Crystal  System  Method  Remark  Result
Mo (110)/YPO4 (100) (zircon type) interface  -  r2SCAN+rVV10 with HSE06 band edges  -  barrier height ΦBn 3.34 eV
Na (110)/NbB (111) (CrB type) interface  -  r2SCAN+rVV10  -  work of separation 1.30 J/m^2; work of adhesion (limited to the metal's work of cohesion) 0.53 J/m^2; equilibrium wetting angle θeq 0 deg; equilibrium interfacial distance d0 2.35 Å
SrMg (110) contact to orthorhombic perovskite BaTiO3 (100)  -  r2SCAN+rVV10 with HSE06 band edges  this method failed a lab check: a barrier's change between two metals on one substrate  barrier height ΦBn 0.11 eV; barrier height ΦBp 3.40 eV
Si2CN4 (100)/hexagonal CdSe (11-20) stack  -  r2SCAN+rVV10 with HSE06 band edges  -  valence band offset (Si2CN4 relative to CdSe) -1.34 eV; conduction band offset (Si2CN4 relative to CdSe) 2.97 eV
In(101) on Si-ended Mo3Si(110) (A15 structure)  -  r2SCAN+rVV10  -  work of separation 1.58 J/m^2; work of adhesion (limited to the metal's work of cohesion) 1.03 J/m^2; equilibrium wetting angle θeq 0 deg; equilibrium interfacial distance d0 2.10 Å
Ir (110) deposited on Sc2O3 (110)  -  r2SCAN+rVV10  -  shortest distance across the interface 2.11 Å; interface dipole 1.54 eV
B6P (0001) deposited on Ca2Pt3O8 (0001)  -  r2SCAN+rVV10  -  work of separation 3.97 J/m^2; shortest distance across the interface 1.39 Å
TiPt8 on β-Ga2O3(001)  -  r2SCAN with HSE06 band edges  this method failed its lab check  barrier height ΦBn 0.79 eV; barrier height ΦBp 3.39 eV
substitutional Zn on the Ga site at the InAs/GaSb(001) interface  1.33×10¹⁴ cm⁻²  DFT (r2SCAN)  -  energy of segregation to the interface from within GaSb -0.04 eV
R-3m PtCoO2(0001) on P-3m1 HfSe2(0001)  -  r2SCAN+rVV10  -  shortest distance across the interface 2.34 Å; interface dipole 0.13 eV
Au(001) on Li3PO4(010) (lithiophosphate structure)  -  r2SCAN+rVV10 with HSE06 band edges  -  barrier height ΦBn 4.80 eV
Fm-3m NdTe(100) on Pm-3m K3OI(100)  -  r2SCAN+rVV10 with HSE06 band edges  this method failed a lab check: a barrier's change between two metals on one substrate; 4f levels left out  barrier height ΦBn 0.13 eV; barrier height ΦBp 2.23 eV
1L-HfSSe/1L-Sb2Te3  -  HSE06 with r2SCAN's spin-orbit shift  -  theoretical energy gap of Sb2Te3 0.718 eV; theoretical energy gap of HfSSe 1.411 eV
CuZn (110)/CeO2 (111) (fluorite type) interface  -  r2SCAN+rVV10  -  equilibrium interfacial distance d0 2.00 Å
Cm InGa3N4(010) [wurtzite (11-20)] on I-42m Cu2CdSnS4(001)  -  r2SCAN+rVV10 with HSE06 band edges  -  valence band offset (InGa3N4 relative to Cu2CdSnS4) -0.26 eV; conduction band offset (InGa3N4 relative to Cu2CdSnS4) 0.86 eV
NiS (02-21) deposited on BaSrTi2O6 (110) [perovskite (100)]  -  r2SCAN+rVV10  -  shortest distance across the interface 1.86 Å; interface dipole 1.01 eV